hydroxylated α-Al2O3(0001) slab carrying 15.3 bridging OH groups per square nanometer of surface, Al atom (in C3H7AlO; bonded to O, and to 3 O of the surface) of the adsorbed product of the step O-H* + O-AlMe(OiPr)* → (O)2Al(OiPr)* + CH4 (earlier: AlMe2(OiPr) monomer binds at O-H and loses Me as CH4), coverage 0.73 per nm²
functional: HSE06 ΔSCF on r²SCAN+rVV10 geometries
remark: its lab check passed, but had no case like this; the product may have lower forms
Al 2p3/2 BE shift from the substrate signal: -0.13 eV

surface-hydroxylated anatase TiO2(001) (4.7 OH_t/nm²), Al atom (bonded to 3 Cl, and to O of the surface) of intact adsorbed AlCl3, coverage 0.78 per nm²
functional: r²SCAN ΔSCF on r²SCAN+rVV10 geometries
remark: not checked against measurements; the real surface's full reconstruction is left out
ΔBE(Al 2p3/2) vs. gas-phase AlCl3 (reference Al bonded to 3 Cl): -2.41 eV
Al 2p3/2 binding-energy shift excluding final-state relaxation, relative to Al coordinated to 3 Cl in gaseous AlCl3: -1.20 eV
Al 2p3/2 BE shift due to final-state effects, referenced to Al with 3 bonded Cl neighbors in AlCl3 vapor: -1.21 eV

hydroxylated α-quartz SiO2(0001) (9.7 geminal OH/nm²), Al atom (in C2H6Al; bonded to 2 C, and to 2 O of the surface) of the adsorbed product of the step O-H* + AlMe3 → O-AlMe2* + CH4, coverage 0.70 per nm²
functional: r²SCAN ΔSCF on r²SCAN+rVV10 geometries
remark: not checked against measurements; the product may have lower forms
Al 2p3/2 binding energy shift relative to Al bonded to 3 C in gas-phase trimethylaluminum: -0.61 eV
ground-state (initial-state) contribution to the Al 2p3/2 binding-energy shift relative to Al bonded to 3 C in gaseous AlMe3: 0.15 eV
screening contribution to the Al 2p3/2 binding-energy shift relative to gas-phase TMA (Al bonded to 3 C): -0.76 eV

partially F-terminated AlN(0001) (three F to every four top Al atoms), surface Al atom (bonded to 3 N; 2.1 Å below the adsorbate-free surface's top heavy atom) beside intact adsorbed GaMe3, coverage 1.00 per nm²
functional: HSE06 ΔSCF on r²SCAN+rVV10 geometries
remark: its lab check passed, but had no case like this; the slab has an unscreened polarization field; the slab's own field lowers the top's lines by roughly 0.55 eV against the substrate's; at best metastable, as a reacted form is lower; a bond of the surface opens
Al 2p3/2 BE shift from the substrate signal: 0.78 eV

hydroxylated monoclinic ZrO2(001), with 7.5 bridging OH per nm², Al atom (in C4H10AlO; bonded to O and C, and to 3 O of the surface) of the adsorbed product of the step O-H* + AlMe2(OiPr) → O-AlMe(OiPr)* + CH4, coverage 0.93 per nm²
functional: HSE06 ΔSCF on r²SCAN+rVV10 geometries
remark: not checked against measurements; the product may have lower forms
Al 2p3/2 core-level shift relative to Al bonded to O and 2 C in gas-phase AlMe2(OiPr): -1.11 eV

adsorbate-free Ta (110) facet, Al atom (in C2H5Al; bonded to 2 C, and to 3 Ta of the surface) of reacted AlMe2Cl (split into C2H5Al (on Ta), H (on Ta) and Cl (on Ta)), coverage 0.81 per nm²
functional: PBEsol ΔSCF on r²SCAN+rVV10 geometries
remark: not checked against measurements; other products may be lower
ΔBE(Al 2p3/2) vs. Al bonded to 2 C and Cl in AlMe2Cl(g) (adsorbate-free surface work function added): -2.95 eV